First-principles data

Within mTASK, tetragonal Al4GaP5 in I-4m2 is found to have a computed minimum direct band gap of 2.838 eV.